Calculated properties

| crystal | space group | method | phonon-limited resistivity at 300 K along the best direction [μΩ cm] | ratio of the highest to the lowest resistivity by direction | phonon-limited resistivity at 77 K by Ziman's formula [μΩ cm] | rise of the phonon-limited resistivity with temperature at 300 K [% per K] | Drude lifetime of the electrons at 300 K [fs] | plasma energy in PBEsol [eV] |
|---|---|---|---|---|---|---|---|---|
| Ga$_{2}$In$_{7}$Ni$_{9}$ | P6/mmm | GGA-PBEsol | 3.23 | 8.21 | 1.20 | 0.363 | 25.3 | 4.98 |